At the DFT (r2SCAN) level, Co2 Ni1 Ru1 Si8 (Pmmm) shows a ΔE_f of -0.38 eV atom⁻¹.

According to AM05, CdSnP2 (R3m) (remark: doubtful: it includes the strain energy of another functional's geometry) has a ΔE_f of -0.02 eV atom⁻¹. Experiment gives CdSnP2 (I-42d) a formation enthalpy of -89.8 kJ/mol, or -0.233 eV/atom.

According to revTPSS, ordered Ta0.5Nb0.5Mo (C2/m) (remark: doubtful: it includes the strain energy of another functional's geometry) has a ΔE_f of -0.08 eV atom⁻¹.

According to DFT (LDA), Al1 B5 N6 (P-6m2) (remark: doubtful: it includes the strain energy of another functional's geometry) has a ΔE_f of -1.20 eV atom⁻¹.

At the PBE+D3(BJ) level, SnCO4 (Cc) (remark: doubtful: it includes the strain energy of another functional's geometry) shows a ΔE_f of -1.22 eV atom⁻¹.

At the PET-MAD-S 1.6+D3(BJ) (machine-learned potential) level, Rb2CdF2Cl2 (P4/mmm) shows a ΔE_f of -2.39 eV atom⁻¹.

At the DFT (r2SCAN) level, ordered PbGe1.5Si1.5 (Cm) (remark: doubtful: it includes the strain energy of another functional's geometry) shows a ΔE_f of 0.21 eV atom⁻¹.

At the DFT-PBEsol level, Si4 Ta1 Ti1 Zr2 (Pmm2) shows a ΔE_f of -0.51 eV atom⁻¹.

According to MACE-MPA-0 (machine-learned potential), CdSnN2 (R3m) has a ΔE_f of 0.33 eV atom⁻¹.

According to PET-MAD-S 1.6 (machine-learned potential), Au7 Bi3 In3 Sn2 (P3m1) has a ΔE_f of -0.04 eV atom⁻¹.

According to RPBE, CuScF2Cl2 (P4mm) (remark: doubtful: it includes the strain energy of another functional's geometry) has a ΔE_f of -2.04 eV atom⁻¹.

According to DFT-PBEsol, Cd4 Se3 Sn2 Te3 (Cm) has a ΔE_f of -0.37 eV atom⁻¹.

According to DFT-PBEsol, Al1 V1 (P-6m2) has a ΔE_f of -0.15 eV atom⁻¹.

According to PET-OMat-S (machine-learned potential), Co5 Cu1 Te8 (F-43m) has a ΔE_f of -0.15 eV atom⁻¹.

At the PET-OMat-S (machine-learned potential) level, SiGe15 (P3m1) shows a ΔE_f of 0.01 eV atom⁻¹.

At the DFT-PBE level, La5Fe2Al3 (Cmcm) shows a ΔE_f of -0.21 eV atom⁻¹.

At the SevenNet-0 (machine-learned potential) level, Ba1 Hf2 O6 Pb1 (Amm2) shows a ΔE_f of -3.01 eV atom⁻¹.

According to DFT-PBEsol, RuWCN (Pmm2) has a ΔE_f of 0.16 eV atom⁻¹.

According to MACE-MPA-0 (machine-learned potential), Bi2 O6 Ti1 Zn1 (P4mm) (remark: doubtful: it includes the strain energy of another functional's geometry) has a ΔE_f of -1.93 eV atom⁻¹.

According to PET-OMat-S (machine-learned potential), Mo3 V1 (Cmmm) has a ΔE_f of -0.07 eV atom⁻¹.

At the SevenNet-l3i5 (machine-learned potential) level, F3 N3 Pb2 Sn2 (Pmmm) shows a ΔE_f of -0.58 eV atom⁻¹.

According to MS2, Cs1 P2 Ti2 (I4/mmm) (remark: doubtful: it includes the strain energy of another functional's geometry) has a ΔE_f of -0.81 eV atom⁻¹.

According to DFT-PBEsol, ordered AlSb0.6As0.4 (I-4m2) has a ΔE_f of -0.21 eV atom⁻¹.

According to DFT-PBE, ordered Sc0.5Al0.5N (P-3m1) has a ΔE_f of -1.49 eV atom⁻¹.

According to PBE+U, Co1 Cr1 F7 Sr1 (C2) has a ΔE_f of -3.18 eV atom⁻¹.

At the PET-OMat-S (machine-learned potential) level, Ge1 Ni2 Pt1 Si2 (Pm) shows a ΔE_f of -0.38 eV atom⁻¹.

At the RPBE level, Co9 Mg5 Sb7 (P-6) (remark: doubtful: it includes the strain energy of another functional's geometry) shows a ΔE_f of 0.01 eV atom⁻¹.

According to DFT-PBE, BaCaZr2O6 (Amm2) (remark: doubtful: it includes the strain energy of another functional's geometry) has a ΔE_f of -3.23 eV atom⁻¹.

According to DFT-PBEsol, ordered PtSe0.5Te1.5 (P-1) has a ΔE_f of -0.40 eV atom⁻¹.

According to DFT (r2SCAN), Ge1 P8 Si1 Sn4 (Pm) has a ΔE_f of 0.19 eV atom⁻¹.

At the PBEsol+D3(BJ) level, Al1 As2 In2 Sb1 (P3m1) (remark: doubtful: it includes the strain energy of another functional's geometry) shows a ΔE_f of -0.08 eV atom⁻¹.

According to PET-OMat-S (machine-learned potential), Ni1 Pd1 Si2 Ti2 (P21/m) has a ΔE_f of -0.83 eV atom⁻¹.